* β-SiC, Nb-for-Si substitution, q = +1: HSE06 (partly with r2SCAN force constants) + T-matrix (remark: not checked against measurements; the defect's scattering is probably a little low; a charged defect's resonance can depend on the cell's size; from a small supercell, whose images affect the defect strongly) f_res,min from the phonon scattering phase shifts, sharp or broad resonance 5.3 THz
* wurtzite BeO (P63mc), B-for-Be substitution, q = +1: PBEsol (partly with r2SCAN force constants) + T-matrix (remark: not checked against measurements; the defect's scattering is probably a little low; a charged defect's resonance can depend on the cell's size) f_res,min from the phonon scattering phase shifts, sharp or broad resonance 17 THz
* Si-I, Au at a substitutional site, q = -1: r2SCAN + T-matrix (remark: not checked against measurements; rough, as its electronic state depends on the k-points; sensitive to a small gap between the defect's levels) f_res,min from the phonon scattering phase shifts, sharp or broad resonance 1.8 THz